bare Ru(0001) versus amorphous SiO2 with 4.1 OH per nm², initial uptake of tricarbonyl(trimethylenemethane)ruthenium after the inhibitor pentanenitrile (100 Pa; a full layer wherever it stays), precursor at 10 Pa by transition-state theory on r2SCAN+rVV10 (no better than guessing on published processes) (remark: this method missed its lab check on sticking probabilities; first steps on ideal surfaces, not a film's selectivity; one patch of a glass that a learned potential made; the reference surface relaxed to a lower form; the slab has a lower form; this approach missed its lab check on selectivity; uptake on Ru(0001) is rough) → log10[uptake rate on Ru(0001) / uptake rate on SiO2] at 150 °C 1.1